| Formula | Symmetry | Functional | Remark | Result |
|---|---|---|---|---|
| W2TaN3 | P-6m2 | DFT (PBE) | doubtful | c-axis Drude plasma frequency 4.960 eV |
| FeCoNi2 | P-3m1 | DFT (PBE) | - | c-axis Drude plasma frequency 4.942 eV; ⟨ρλ⟩ (orientational average) 6.402 10⁻¹⁶ Ω m²; in-plane ρ0 × λ (⊥ c) 5.349 10⁻¹⁶ Ω m²; ρ0λ along c 10.56 10⁻¹⁶ Ω m² |